hexagonal close-packed Sr; sX-LDA (remark: doubtful: it includes the strain energy of another functional's geometry); energy relative to the fcc structure 9.29 meV/atom